DFT results

MS-PBEl run on Ba2SrCl6 (space group Immm), (110) surface, 8.2 Å film (remark: doubtful: it includes the strain energy of another functional's geometry) finished: surface energy σ = 0.12 J/m^2